Simulation summary

ferroelectric LiNbO$_3$ (space group R3c, #161) was studied in the study of doping limits (r2SCAN, against HSE06's band edges), where its n-type doping limit below the conduction-band bottom equals 0.47 eV, its p-type doping limit above the valence-band top equals 2.11 eV and its lower doping limit equals 0.47 eV. Within the study of doping limits (r2SCAN+rVV10, against HSE06's band edges), In2AlSb3 (space group I-4m2) is found to have a n-type doping limit below the conduction-band bottom of -0.30 eV, a p-type doping limit above the valence-band top of -0.70 eV and a higher doping limit of -0.30 eV. HoSbTe$_3$ (space group R3m, #160) was studied in the study of doping limits (r2SCAN+rVV10, against HSE06's band edges), where its n-type doping limit below the conduction-band bottom equals 0.52 eV and its p-type doping limit above the valence-band top equals -0.32 eV. Zn$_2$SnSiAs$_4$ (space group I$\bar{4}$, #82) was studied in the study of doping limits (r2SCAN, against HSE06's band edges), where its n-type doping limit below the conduction-band bottom equals 0.19 eV, its p-type doping limit above the valence-band top equals -0.21 eV and its lower doping limit equals -0.21 eV. Within the study of doping limits (r2SCAN+rVV10, against HSE06's band edges), MgInAlTe$_4$ (space group I$\bar{4}$, #82) is found to have a n-type doping limit below the conduction-band bottom of 0.48 eV, a p-type doping limit above the valence-band top of 0.80 eV and a higher doping limit of 0.80 eV. Within the study of doping limits (r2SCAN+rVV10, against HSE06's band edges), Mg$_4$Te$_3$Se (space group P$\bar{4}$m2, #115) is found to have a n-type doping limit below the conduction-band bottom of -0.35 eV, a p-type doping limit above the valence-band top of 0.33 eV and a higher doping limit of 0.33 eV. GaGeSe (space group R$\bar{3}$m, #166) was studied in the study of doping limits (r2SCAN+rVV10, against HSE06's band edges), where its n-type doping limit below the conduction-band bottom equals -0.24 eV, its p-type doping limit above the valence-band top equals -0.79 eV and its lower doping limit equals -0.79 eV. Within the study of doping limits (r2SCAN, against HSE06's band edges), Sr2MgTeO6 (space group C2/m) is found to have a n-type doping limit below the conduction-band bottom of 0.65 eV, a p-type doping limit above the valence-band top of 0.84 eV and a lower doping limit of 0.65 eV. Within the study of doping limits (r2SCAN, against HSE06's band edges), Zn4BeS5 (space group I-4m2) is found to have a n-type doping limit below the conduction-band bottom of 0.77 eV, a p-type doping limit above the valence-band top of -0.22 eV and a higher doping limit of 0.77 eV. LaCuTeS (space group P2$_1$/c, #14) was studied in the study of doping limits (r2SCAN, against HSE06's band edges), where its n-type doping limit below the conduction-band bottom equals 0.32 eV and its p-type doping limit above the valence-band top equals -0.35 eV. Within the study of doping limits (r2SCAN+rVV10, against HSE06's band edges), ScSbTe3 (space group Pnma) is found to have a n-type doping limit below the conduction-band bottom of 0.24 eV and a p-type doping limit above the valence-band top of -0.21 eV. Within the study of doping limits (r2SCAN, against HSE06's band edges), Cu4CdSi2S7 (space group Cc) is found to have a n-type doping limit below the conduction-band bottom of 1.74 eV, a p-type doping limit above the valence-band top of 0.27 eV and a higher doping limit of 1.74 eV. MgZnSn$_2$As$_4$ (space group I$\bar{4}$, #82) was studied in the study of doping limits (r2SCAN+rVV10, against HSE06's band edges), where its n-type doping limit below the conduction-band bottom equals -0.30 eV, its p-type doping limit above the valence-band top equals 0.27 eV and its lower doping limit equals -0.30 eV. Ca$_2$Ni$_3$O$_8$ (space group C2/m, #12) was studied in the study of doping limits (r2SCAN, against HSE06's band edges), where its n-type doping limit below the conduction-band bottom equals -0.38 eV and its p-type doping limit above the valence-band top equals 0.89 eV. Within the study of doping limits (r2SCAN, against HSE06's band edges), BaCu2GeS4 (space group P3121) is found to have a n-type doping limit below the conduction-band bottom of 1.04 eV, a p-type doping limit above the valence-band top of 0.17 eV and a higher doping limit of 1.04 eV. Ag$_2$BeSiTe$_4$ (space group I$\bar{4}$, #82) was studied in the study of doping limits (r2SCAN, against HSE06's band edges), where its n-type doping limit below the conduction-band bottom equals 0.96 eV and its p-type doping limit above the valence-band top equals -0.12 eV.